Computed values

r²SCAN gives TlSeO2F (P2_1/m) a mean electron effective mass of 1.00 m_e.
r²SCAN predicts that BaMgAg2Nb2O8 (P-3) has a mean electron effective mass of 0.59 m_e.
r²SCAN gives θ-Al2O3 (C2/m) (+3.38% shear strain between [100] and [010]) (remark: doubtful: the differences between the cells may be largely numerical noise or rounding) a mean electron effective mass of 0.39 m_e.
PBEsol predicts that ScAl6BN8 (P3m1) has a mean electron effective mass of 1.20 m_e.
LDA gives Cu2ZnSiS2Se2 (Fmm2) a mean electron effective mass of 0.15 m_e.
PBEsol predicts that Cu2MnHfS4 (I-42m) has a mean electron effective mass of 0.87 m_e.
optB88-vdW predicts that LiCrS2 (C2/m) (remark: doubtful) has a mean electron effective mass of 0.71 m_e.
rVV10 gives C12H16NiO2S8 (P-1) (remark: doubtful) a mean electron effective mass of 2.65 m_e.
PBEsol predicts that MgSc2Se2S2 (C2) has a mean electron effective mass of 1.35 m_e.
PBEsol predicts that β-dimagnesium silicate (under biaxial strain of +2.4% in the (001) plane) has a mean electron effective mass of 0.38 m_e.
PBEsol gives Ba3GeS4 (P4/mmm) a mean electron effective mass of 0.26 m_e.
SCAN predicts that SiGeS4 (I-4) (under biaxial strain of -1% in the (100) plane) has a mean electron effective mass of 0.99 m_e.
PBEsol+SOC gives Zn2SSe (P3m1) a mean electron effective mass of 0.14 m_e.
r²SCAN predicts that InAl4As4Sb (I-4m2) (+0.8% biaxial strain in the (001) plane) has a mean electron effective mass of 0.14 m_e.
HSE06 gives dibarium trisilicate (P2_1) (under biaxial strain of -0.75% in the (001) plane) a mean electron effective mass of 0.46 m_e.
LMBJ gives Na3TeF (Pm-3m) (under biaxial strain of +1.5% in the (001) plane) a mean electron effective mass of 0.37 m_e.
HSE06 gives Ag5Se2Cl (C2/m) (under biaxial strain of +1.6% in the (001) plane) a mean electron effective mass of 0.23 m_e.
HSE06 gives CsAuTeSe2 (C2/c) a mean electron effective mass of 0.27 m_e.
r2SCAN+D3(BJ) gives C9H9ClN2O2 (P-1) (remark: doubtful) a mean electron effective mass of 2.84 m_e.
r2SCAN-L predicts that HfSn2SiO8 (Pmmn) has a mean electron effective mass of 0.32 m_e.
PBEsol gives BaAg2HfSe4 (I222) (remark: doubtful) a mean electron effective mass of 0.60 m_e.
SOGGA predicts that CaS2C2O6Br6 (R-3) has a mean electron effective mass of 1.11 m_e.
r2SCAN+D3(BJ) predicts that C7H5NO5 (P-1) (remark: doubtful) has a mean electron effective mass of 3.51 m_e.
HSE06 gives Hf2FePtSb2 (I-42d) (remark: doubtful: the k-points may have missed a band edge, or a crossing of bands) a mean electron effective mass of 1.09 m_e.